First-principles data

rhombohedral MgCdZn$_{3}$Te$_{5}$ (No. 160) by RPBE => electron effective mass m* 0.12 m_e
orthorhombic Ba$_{3}$HfSn$_{2}$O$_{9}$ (No. 47), lattice fixed to that of Ba$_{3}$HfTi$_{2}$O$_{9}$ by PBE => electron effective mass m* 0.27 m_e